Simulation summary

Within PBEsol, monoclinic Ga2 Pd6 Sc1 (C2/m) is found to have a density of states within about 0.2 eV of the Fermi level of 0.424 states/eV per atom.
monoclinic Ir1 Ti1 Zn2 (P21/m) was studied in rVV10, where its density of states within about 0.2 eV of the Fermi level equals 0.419 states/eV per atom.
tetragonal Ge2 Np1 Pd2(100) (I4/mmm) (4.1 Å film) was studied in HISS, where its density of states within about 0.2 eV of the Fermi level equals 0.528 states/eV per atom and its spin polarisation near the Fermi level equals 7.89 %.
Within HSE06, a (100) thin film of Al3 Ti2 Zn1 (about 8 Å thick (on the ordered crystal's own axes), with Sn for the outermost Al) is found to have a density of states within about 0.2 eV of the Fermi level of 0.415 states/eV per atom.
tetragonal Cu1 Ir1 Ru1(101) (P4/nmm) (10.4 Å film) was studied in SG4, where its density of states within about 0.2 eV of the Fermi level equals 1.007 states/eV per atom.
Within r2SCAN+D3(BJ), tetragonal Ag2 Ga1 S4 Sr1(100) (I-42m) (16.8 Å film) (remark: doubtful: the cells may differ in a second way, such as a distortion that only some of them made, so their differences needn't come from the stated change) is found to have a density of states within about 0.2 eV of the Fermi level of 0.374 states/eV per atom.
Within HSE06, tetragonal Al1 Mg2 Zn2(100) (P4/mbm) (6.6 Å film) (remark: doubtful) is found to have a density of states within about 0.2 eV of the Fermi level of 0.350 states/eV per atom.
Within HISS, a (110) thin film of Al2 Ru3 W1 (about 8 Å thick ({110} on the underlying cubic axes)) is found to have a density of states within about 0.2 eV of the Fermi level of 0.386 states/eV per atom.
Within r2SCAN, monoclinic N2 Ti1 Zr2 (C2/m) is found to have a density of states within about 0.2 eV of the Fermi level of 0.390 states/eV per atom.
rhombohedral Al3 Mo2 V2(0001) (R-3m) (18.4 Å film) was studied in SCAN+rVV10, where its density of states within about 0.2 eV of the Fermi level equals 0.762 states/eV per atom.
tetragonal Co3 Si1(100) (I4/mmm) (3.5 Å film) was studied in HSE06, where its density of states within about 0.2 eV of the Fermi level equals 0.160 states/eV per atom, its spin polarisation near the Fermi level equals 76.00 % and its largest spin moment on one atom equals 1.794 μB.
Within vdW-DF-cx, marcasite-type NiSe2 is found to have a density of states within about 0.2 eV of the Fermi level of 0.605 states/eV per atom.
Within r2SCAN, trigonal C1 Cr1 N1 W1(11-20) (P3m1) (4.2 Å film) is found to have a density of states within about 0.2 eV of the Fermi level of 0.558 states/eV per atom, a spin polarisation near the Fermi level of -9.17 % and a largest spin moment on one atom of 1.557 μB.
Within HSEsol, tetragonal Fe1 Pt2(101) (I4/mmm) (13.2 Å film) is found to have a density of states within about 0.2 eV of the Fermi level of 0.351 states/eV per atom, a spin polarisation near the Fermi level of -16.56 % and a largest spin moment on one atom of 3.704 μB.
Within HSE06, tetragonal C4 Ti3 W1(100) (I4/mmm) (8.6 Å film) is found to have a density of states within about 0.2 eV of the Fermi level of 0.185 states/eV per atom.
Within SOGGA, the (11-20) surface of Ta2NbSiC4 (P3m1) (4.9 Å film) is found to have a density of states within about 0.2 eV of the Fermi level of 0.228 states/eV per atom.
trigonal Hf1 O1 Zr1(11-20) (P3m1) (6.5 Å film) was studied in r2SCAN, where its density of states within about 0.2 eV of the Fermi level equals 0.694 states/eV per atom.
Within PBEsol, tetragonal Ca1 Fe2 Si2(101) (I4/mmm) (7.2 Å film) is found to have a density of states within about 0.2 eV of the Fermi level of 0.547 states/eV per atom, a spin polarisation near the Fermi level of -32.61 % and a largest spin moment on one atom of 1.428 μB.
Within vdW-DF-cx, MoAl (P4/nmm) is found to have a density of states within about 0.2 eV of the Fermi level of 0.482 states/eV per atom and a mean Fermi velocity of 4.244 10⁵ m/s.
Within TM, tetragonal Ga1 Pt3(101) (I4/mcm) (4.5 Å film) (remark: doubtful) is found to have a density of states within about 0.2 eV of the Fermi level of 0.929 states/eV per atom.
tetragonal Al3 Co1 Ir1 Rh1(110) (P4mm) (8.3 Å film) was studied in HSE06, where its density of states within about 0.2 eV of the Fermi level equals 0.266 states/eV per atom, its spin polarisation near the Fermi level equals -6.05 % and its largest spin moment on one atom equals 1.608 μB.
Within v2-sregTM, cubic Ir1 Sr2(110) (Fm-3m) (12.6 Å film) is found to have a density of states within about 0.2 eV of the Fermi level of 0.958 states/eV per atom.
Within BLYP, tetragonal Cu1 Ir8(110) (I4/mmm) (11.4 Å film) is found to have a density of states within about 0.2 eV of the Fermi level of 1.321 states/eV per atom.
Within PBEsol, orthorhombic B2 Hf2 In1(110) (Cmmm) (12.1 Å film) is found to have a density of states within about 0.2 eV of the Fermi level of 0.355 states/eV per atom.